{"formula": "low-density amorphous InGaZnO4 (5.53 g/cm³)", "case": "O atom (neighbours Ga at 1.85 Å (which has 4 O), Ga at 1.87 Å (4 O), Zn at 1.96 Å (4 O)), sample 4, generated by quenching, no defect introduced, smeared by 1 eV, energy axis anchored to the peak position measured for ZnO", "xc": "r²SCAN with half a core hole", "remark": "such values missed their lab check; a learned potential made the glass", "E_onset (O K-edge, σ = 0.25 Mb) [eV]": 532.62, "center of gravity of the O K-edge absorption from 528 to 548 eV [eV]": 539.28, "energy of the 1st of 3 peaks in the oxygen K-edge X-ray absorption spectrum [eV]": 536.1, "O K-edge NEXAFS peak energy (2nd peak out of 3) [eV]": 538.1, "O K-edge absorption peak energy (3rd of 3 peaks) [eV]": 540.6}
{"formula": "amorphous In-Ga-Zn-O (In:Ga:Zn = 5:1:3)", "case": "O atom (neighbours Zn at 2.01 Å (which has 4 O), In at 2.17 Å (6 O), Zn at 2.34 Å (5 O), In at 2.43 Å (6 O), In at 2.48 Å (6 O)), quenched configuration 2, free of defects, after an energy-lowering rearrangement, broadening width 1 eV, measured ZnO peak used as the energy calibration standard", "xc": "LAK with a full core hole on r²SCAN geometries", "remark": "such values missed their lab check; a learned potential made the glass", "E_onset (O K-edge, σ = 0.25 Mb) [eV]": 531.29, "center of gravity of the O K-edge absorption from 528 to 548 eV [eV]": 537.95, "energy of the 1st of 3 peaks in the oxygen K-edge X-ray absorption spectrum [eV]": 533.0, "O K-edge NEXAFS peak energy (2nd peak out of 3) [eV]": 537.3, "O K-edge absorption peak energy (3rd of 3 peaks) [eV]": 543.8}
{"formula": "amorphous In-Ga-Zn-O (In:Ga:Zn = 10:1:1)", "case": "O atom (neighbours Ga at 1.88 Å (which has 4 O), In at 2.14 Å (6 O), In at 2.22 Å (5 O), In at 2.24 Å (6 O)), sample 1, generated by quenching, no defect introduced, smeared by 1 eV, energy axis anchored to the peak position measured for ZnO", "xc": "LAK with a full core hole on r²SCAN geometries", "remark": "such values missed their lab check; a learned potential made the glass", "E_onset (O K-edge, σ = 0.25 Mb) [eV]": 532.25, "center of gravity of the O K-edge absorption from 528 to 548 eV [eV]": 538.50, "energy of the 1st of 2 peaks in the oxygen K-edge X-ray absorption spectrum [eV]": 534.2, "O K-edge NEXAFS peak energy (2nd peak out of 2) [eV]": 538.4}